## ferroelectric ZrO2 (space group Pca2_1) with yttrium on 12.5% of the cation sites filling contiguous a-normal cation layers in succession and compensated by vacancies on 3.12% of the oxygen sites, Zr28Y4O62 cell, zero applied stress, homogeneous P reversal with polar → spacer and spacer → polar layer transformation
r²SCAN+rVV10 results
remark: not checked against measurements; the polar phase is strongly distorted
transition-state energy for polarization switching, relative to the initial polar state: 44.3 meV per formula unit
E_reversed − E_initial (dopants fixed in place): 34.3 meV per formula unit
spontaneous polarization Ps (half the switched charge along c): 38.8 μC/cm2

## polar orthorhombic (Pca21) HfO2 with N on 3.12% of the anion sites and compensating vacancies on 1.56% of the O sites, uniform P → −P switching, O through the cation planes via Pbcm, unstressed Hf32O61N2 cell
r²SCAN+rVV10 results
remark: not checked against measurements
transition-state energy for polarization switching, relative to the initial polar state: 180.5 meV per formula unit
E_reversed − E_initial (dopants fixed in place): 22.0 meV per formula unit
spontaneous polarization Ps (half the switched charge along c): 67.6 μC/cm2

## vacancy-compensated La-doped Pca2₁ ZrO2 (La on 6.25% of cation sites, vacancies on 1.56% of O sites) with the dopants filling adjacent cation planes normal to b in turn, zero stress, Zr30La2O63 supercell, homogeneous polarization switching via the tetragonal phase
DFT-LDA results
remark: not checked against measurements
transition-state energy for polarization switching, relative to the initial polar state: 36.5 meV per formula unit
E_reversed − E_initial (dopants fixed in place): 21.1 meV per formula unit
spontaneous polarization Ps (half the switched charge along c): 49.0 μC/cm2

## Pca2₁ Hf0.5Zr0.5O2 with 6.25% Gd on cation sites, compensated by vacancies on 1.56% of O sites, +3% biaxially strained (001) film, disorder represented by a single Hf15Zr15Gd2O63 SQS, concerted polarization flip via Pbcm as the oxygens pass between cations from one side of their plane to the other
DFT-LDA results
remark: not checked against measurements
transition-state energy for polarization switching, relative to the initial polar state: 138.6 meV per formula unit
E_reversed − E_initial (dopants fixed in place): 4.9 meV per formula unit
spontaneous polarization Ps (half the switched charge along c): 68.5 μC/cm2

## ZrO2:Ge (Pca2₁, Ge on 6.25% of cation sites), -1% biaxially strained (111) film, disorder represented by a single Zr30Ge2O64 SQS, concerted polarization flip via Pbcm as the oxygens pass between cations from one side of their plane to the other
HSE06 on r²SCAN+rVV10 geometries results
remark: not checked against measurements
transition-state energy for polarization switching, relative to the initial polar state: 174.2 meV per formula unit

## Gd-doped wurtzite AlN with Gd on 16.7% of cation sites, (0001) film, 0% biaxial strain, Al40Gd8N48 SQS cell, homogeneous polarization switching via the h-BN-like structure
DFT (PBEsol) results
remark: not checked against measurements
transition-state energy for polarization switching, relative to the initial polar state: 387.1 meV per formula unit
E_reversed − E_initial (dopants fixed in place): 6.3 meV per formula unit

## HfO2:Ti (Pca2₁, Ti on 18.8% of cation sites), 0 GPa, one Hf26Ti6O64 quasirandom supercell, spatially uniform +P to −P switching, cross-plane oxygen motion through Pbcm
DFT (PBEsol) results
remark: not checked against measurements
transition-state energy for polarization switching, relative to the initial polar state: 119.1 meV per formula unit
E_reversed − E_initial (dopants fixed in place): -1.7 meV per formula unit
spontaneous polarization Ps (half the switched charge along c): 69.9 μC/cm2

## polar orthorhombic (Pca21) HfO2 with Y on 12.5% of the cation sites and Ta on 12.5% of the cation sites, stress-free, one quasi-random Hf24Y4Ta4O64 cell, lowest unconstrained path found for polarization reversal in 32 formula units
DFT (PBEsol) results
remark: not checked against measurements
transition-state energy for polarization switching, relative to the initial polar state: 40.1 meV per formula unit

## wurtzite AlN with In on 16.7% of the cation sites, (0001) film at -1% biaxial strain, one quasi-random Al40In8N48 cell, lowest unconstrained path found for polarization reversal in 48 formula units
HSE06 on r²SCAN+rVV10 geometries results
remark: not checked against measurements
transition-state energy for polarization switching, relative to the initial polar state: 97.3 meV per formula unit

## HfO2:Ti (Pca2₁, Ti on 6.25% of cation sites), -1% biaxially strained (001) film, disorder represented by a single Hf30Ti2O64 SQS, concerted polarization flip via Pbcm as the oxygens pass between cations from one side of their plane to the other
DFT (r2SCAN) results
remark: not checked against measurements
transition-state energy for polarization switching, relative to the initial polar state: 160.7 meV per formula unit
E_reversed − E_initial (dopants fixed in place): 0.1 meV per formula unit
spontaneous polarization Ps (half the switched charge along c): 68.9 μC/cm2

## Ca- and Nb-codoped o-Hf0.5Zr0.5O2 (Pca2₁), Ca at 6.25% and Nb at 12.5% of the cation sublattice, 0 GPa, one Hf13Zr13Nb4Ca2O64 quasirandom supercell, spatially uniform +P to −P switching, cross-plane oxygen motion through Pbcm
DFT (r2SCAN) results
remark: not checked against measurements
transition-state energy for polarization switching, relative to the initial polar state: 147.0 meV per formula unit
E_reversed − E_initial (dopants fixed in place): 3.2 meV per formula unit
spontaneous polarization Ps (half the switched charge along c): 69.4 μC/cm2

## Pca2₁ HfO2 with 12.5% Yb on cation sites, compensated by vacancies on 3.12% of O sites, stress-free, one SQS (Hf28Yb4O62), homogeneous switching, polar layers become spacers and spacers become polar
HSE06 on r²SCAN+rVV10 geometries results
remark: not checked against measurements
transition-state energy for polarization switching, relative to the initial polar state: 47.3 meV per formula unit